C_Si + H near the 4H-SiC/SiO2 interface (polar faces) (4H-SiC(0001) Si-face/SiO2, interface no. 1, 0.8 Å on the semiconductor side) was studied in HSE06 (remark: one site in one model; the passivant doesn't stay bonded at the defect; its depth differs with its charge), where its net spin moment, q = +2 equals 1 Bohr magnetons and its largest atomic Hirshfeld spin population, on C, charge state +2 equals 0.59 Bohr magnetons. Within HSE06, a regular Si-Si bond with added 2 H near the interface of nitrided SiO2 on Si(001) (Si side of interface 1, d = 1.2 Å) (remark: one site in one model) is found to have a net spin moment, q = 0 of 0.00 Bohr magnetons. an O vacancy near the interface of HfO2/SiO2 on Si(001) (in a-SiO2, 2.2 Å from the Si(001)/SiO2 interface (top Si face, interface 1), site bonded to 2 Si) was studied in HSE06 (remark: one site in one model), where its net spin moment, q = 0 equals 0.00 Bohr magnetons and its d_min(Si–Si) across the vacancy, q = 0 equals 2.51 angstrom. Within HSE06, a complex of a Ga vacancy and added H near the a-HfO2/a-InGa3Zn2O8 heterointerface (in the amorphous InGa3Zn2O8, 3.0 Å away from interface 1) (remark: one site in one model) is found to have a net spin moment, q = -1 of 1 Bohr magnetons, a d_min of the H atom (bond to O, q = -1) of 0.968 angstrom, an IAO charge on the hydrogen atom (q = -1) of 0.40 e and a largest atomic Hirshfeld spin population, on O, charge state -1 of 0.88 Bohr magnetons. Within HSE06, an O vacancy with 2 N in place of 2 O beside it near the interface of amorphous Al2O3 on amorphous InGaZn4O7 (0.2 Å into the amorphous Al2O3 from interface 1) (remark: one site in one model) is found to have a net spin moment, q = +1 of 1 Bohr magnetons and a largest atomic Hirshfeld spin population, on N, charge state +1 of 0.74 Bohr magnetons. an N vacancy in the near-interface region of a SiO2/Si3N4 heterostructure (5.8 Å from interface 1 in a-Si3N4, coordinated by 3 Si) was studied in HSE06 (remark: one site in one model), where its net spin moment, q = +1 equals 0.00 Bohr magnetons and its d_min(Si–Si) across the vacancy, q = +1 equals 2.46 angstrom. Within HSE06, a near-interface N-Ga3 dangling bond for Al2SiO5 on GaN(0001) (1.2 Å into the GaN from its (000-1) nitrogen-face interface with Al2SiO5 (interface 2)) (remark: one site in one model) is found to have a net spin moment, q = +1 of 2 Bohr magnetons, a d_min of the N atom (bond to Ga, q = +1) of 1.923 angstrom, an IAO charge on the nitrogen atom (q = +1) of -0.56 e and a largest atomic Hirshfeld spin population, on N, charge state +1 of 0.77 Bohr magnetons. Pb_S in free-standing monolayer 2H-WS2 was studied in HSE06 (remark: such sites, shapes and spins missed their lab check), where its total magnetic moment (spin only) in charge state -2 equals 0.0 Bohr magnetons, its minimum Pb–W distance for defect charge -2 equals 2.93 angstrom and its Pb Bader charge, charge state -2 equals 0.25 e. an As dangling bond (backed by two Ga and one In) with O in place of the As near the interface of Al2O3 on In0.5Ga0.5As(110) (d = 0.6 Å into In0.5Ga0.5As, measured from interface 1 (Al2O3 on the upper (110) face of In0.5Ga0.5As)) was studied in HSE06 (remark: one site in one model), where its net spin moment, q = 0 equals 0.00 Bohr magnetons, its d_min of the O atom (bond to Ga, q = 0) equals 1.794 angstrom and its IAO charge on the oxygen atom (q = 0) equals -0.83 e. Within rev-vdW-DF2 on r2SCAN+rVV10 geometries, one oxygen atom on free-standing single-layer hexagonal BN containing a single nitrogen vacancy (TS for traversing the defect, its two faces distinct once relaxed, one named upper by convention) is found to have a total spin moment Ms of 1 Bohr magnetons. Within HSE06+D3(BJ), a Se vacancy with added 2 F near the interface of amorphous HfO2 on monolayer WSe2 (1.6 Å into the monolayer WSe2 from interface 1) (remark: one site in one model) is found to have a net spin moment, q = -1 of 1 Bohr magnetons and a largest atomic Hirshfeld spin population, on W, charge state -1 of 0.78 Bohr magnetons. Within HSE06, a Si dangling bond back-bonded to three O atoms near the interface of SiO2 on Si0.5Ge0.5(001) strained to Si (in the amorphous SiO2, 3.2 Å away from interface 2) (remark: one site in one model) is found to have a net spin moment, q = -1 of 0.00 Bohr magnetons, a d_min of the Si atom (bond to O, q = -1) of 1.664 angstrom and an IAO charge on the silicon atom (q = -1) of 1.26 e. a Ga dangling bond with two As and one O back-bond near the Al2O3/Ga-terminated GaAs(001) interface (distance into GaAs from interface 1: 0.7 Å (upper cation-terminated (001) face of GaAs, Al2O3 overlayer)) was studied in HSE06 (remark: one site in one model), where its net spin moment, q = 0 equals 1 Bohr magnetons, its d_min of the Ga atom (bond to O, q = 0) equals 1.954 angstrom, its IAO charge on the gallium atom (q = 0) equals 0.30 e and its largest atomic Hirshfeld spin population, on Ga, charge state 0 equals 0.43 Bohr magnetons. interstitial H near the interface of Al2O3 on 4H-SiC(0001) (3.7 Å into the amorphous Al2O3 from interface 1, the Si face, (0001), of 4H-SiC against Al2O3, bonded to 1 O at charge +1, bonded to 2 Al at charge -1) was studied in HSE06 (remark: one site in one model; its depth differs with its charge), where its net spin moment, q = +1 equals 0.00 Bohr magnetons, its d_min of the H atom (bond to O, q = +1) equals 0.971 angstrom and its IAO charge on the hydrogen atom (q = +1) equals 0.41 e. Within HSE06, V_O + F near the interface of a-Al2O3 on a-SiO2 (in the amorphous Al2O3, 1.2 Å away from interface 1) (remark: one site in one model) is found to have a net spin moment, q = +1 of 0.00 Bohr magnetons, a d_min of the F atom (bond to Al, q = +1) of 1.784 angstrom and an IAO charge on the fluorine atom (q = +1) of -0.48 e. O vacancy decorated with 2 Cl atoms near the amorphous HfO2/amorphous In2O3 interface (in the amorphous In2O3, 0.6 Å away from interface 1) was studied in HSE06 (remark: one site in one model), where its net spin moment, q = +1 equals 1 Bohr magnetons and its largest atomic Hirshfeld spin population, on O, charge state +1 equals 0.68 Bohr magnetons. an N dangling bond (backed by two Si) with added H near the interface of Si2N2O on Si(001) (3.2 Å into the amorphous Si2N2O from interface 2) was studied in HSE06 (remark: one site in one model), where its net spin moment, q = 0 equals 0.00 Bohr magnetons. Within HSE06, an O vacancy with 2 neighboring O replaced by 2 N, near the a-Al2O3/a-InGaZnO4 interface (in the amorphous InGaZnO4, 0.7 Å away from interface 2) (remark: one site in one model; the defect moves or rebonds away from this site) is found to have a net spin moment, q = -2 of 0.00 Bohr magnetons. Within HSE06, near-interfacial O_i defect in an a-Al2O3/a-InGa3Zn2O8 stack (2.9 Å inside a-Al2O3 from interface 2, coordinated by 2 O (q = +2) or 3 Al (q = -2)) (remark: one site in one model) is found to have a net spin moment, q = +2 of 0.00 Bohr magnetons, a shortest bond length of the O atom, to O, charge state +2 of 1.359 angstrom and an IAO charge on the oxygen atom (q = +2) of 0.04 e. an intralayer Cu interstitial in free-standing monolayer InSe was studied in HSE06 (remark: the same atoms are lower as another defect; such sites, shapes and spins missed their lab check), where its total magnetic moment (spin only) in charge state +1 equals 0.0 Bohr magnetons, its minimum Cu–Se distance for defect charge +1 equals 2.38 angstrom, its Cu Bader charge, charge state +1 equals 0.15 e, its total magnetic moment (spin only) in charge state -1 equals 0.0 Bohr magnetons, its minimum Cu–Se distance for defect charge -1 equals 2.31 angstrom and its Cu Bader charge, charge state -1 equals -0.04 e. an adatom of F on free-standing monolayer 2H-MoSe2 was studied in HSE06 (remark: such sites, shapes and spins missed their lab check), where its total magnetic moment (spin only) in charge state +1 equals 0.0 Bohr magnetons, its minimum F–Se distance for defect charge +1 equals 1.75 angstrom, its h_F above the outer atomic plane (q = +1) equals 1.50 angstrom, its F Bader charge, charge state +1 equals -0.61 e, its total magnetic moment (spin only) in charge state 0 equals 1 Bohr magnetons and its minimum F–Se distance for defect charge 0 equals 1.96 angstrom. Within HSE06, a vacant sulfur site in free-standing monolayer MoS2 (2H polytype) with both in-plane lattice constants expanded by 2% (remark: may be a broken-symmetry spin state; such sites, shapes and spins missed their lab check) is found to have a total magnetic moment (spin only) in charge state -1 of 1 Bohr magnetons. Pt-site Cr in free-standing 1T-PtSe2 single layer was studied in HSE06 (remark: the spin is unsure; may be a broken-symmetry spin state; such sites, shapes and spins missed their lab check), where its total magnetic moment (spin only) in charge state 0 equals 2 Bohr magnetons. V_O + N near the interface of a-SiO2 on a-InGaZnO4 (model 2) (in the amorphous InGaZnO4, 0.5 Å away from interface 2) was studied in HSE06 (remark: one site in one model), where its net spin moment, q = +3 equals 2 Bohr magnetons, its d_min of the N atom (bond to O, q = +3) equals 1.268 angstrom, its IAO charge on the nitrogen atom (q = +3) equals -0.15 e and its largest atomic Hirshfeld spin population, on N, charge state +3 equals 1.30 Bohr magnetons. an N dangling bond (backed by two Si) near the interface of Si3N4 on the polar faces of GaN (3.4 Å into the amorphous Si3N4 from interface 2, the N face, (000-1), of GaN against Si3N4) was studied in HSE06 (remark: one site in one model; the defect moves or rebonds away from this site), where its net spin moment, q = +1 equals 0.00 Bohr magnetons, its shortest bond length of the N atom, to N, charge state +1 equals 1.527 angstrom and its IAO charge on the nitrogen atom (q = +1) equals -0.70 e. Within HSE06, a Si vacancy near the interface of pseudomorphic Si0.5Ge0.5 on Si(001) (2.0 Å into the Si from interface 1, at a site bonded to 4 Si) (remark: one site in one model) is found to have a net spin moment, q = -2 of 0.00 Bohr magnetons and a d_min(Si–Si) across the vacancy, q = -2 of 2.54 angstrom. Within HSE06, an intralayer Ga interstitial in free-standing monolayer GaS (remark: the same atoms are lower as another defect; such sites, shapes and spins missed their lab check) is found to have a total magnetic moment (spin only) in charge state +2 of 1 Bohr magnetons, a total magnetic moment (spin only) in charge state +1 of 0.0 Bohr magnetons, a total magnetic moment (spin only) in charge state 0 of 1 Bohr magnetons and a total magnetic moment (spin only) in charge state -1 of 0.0 Bohr magnetons. W on In's site with added H near the interface of amorphous Al2O3 on bixbyite In2O3(001) (6.6 Å into the bixbyite In2O3 from interface 1) was studied in HSE06 (remark: one site in one model; the passivant doesn't stay bonded at the defect), where its net spin moment, q = +3 equals 1 Bohr magnetons and its largest atomic Hirshfeld spin population, on W, charge state +3 equals 0.75 Bohr magnetons. Within HSE06, isolated oxygen adatom on an unsupported 2H-MoTe2 monolayer (remark: the same atoms are lower as another defect; may be a broken-symmetry spin state; such sites, shapes and spins missed their lab check) is found to have a total magnetic moment (spin only) in charge state -1 of 1 Bohr magnetons. an O vacancy near the interface of amorphous HfO2 on amorphous InGaZnO4 (2.0 Å into the amorphous InGaZnO4 from interface 2, at a site bonded to 2 Ga + 1 In + 1 Zn) was studied in HSE06 (remark: one site in one model), where its net spin moment, q = +2 equals 0.00 Bohr magnetons and its d_min(Ga–Ga) across the vacancy, q = +2 equals 3.37 angstrom. Within r2SCAN+rVV10, isolated Sb atom on defective free-standing ML 1H-WSe2 (one V_Se, upper Se sublayer) (transition-state structure for through-plane migration across the sheet) is found to have a total magnetization of 1 Bohr magnetons. Within HSE06, interstitial H near the SiO2/GaN interfaces on both polar faces (in amorphous SiO2, 0.1 Å from interface 2 with N-face GaN(000-1), bonded to 1 N in charge state +1 and to 1 Si in charge state -1) (remark: one site in one model; the H stays a proton, with its electrons on the stack's own atoms) is found to have a net spin moment, q = 0 of 1 Bohr magnetons, a d_min of the H atom (bond to N, q = 0) of 1.065 angstrom, an IAO charge on the hydrogen atom (q = 0) of 0.21 e and a largest atomic Hirshfeld spin population, on Si, charge state 0 of 0.43 Bohr magnetons.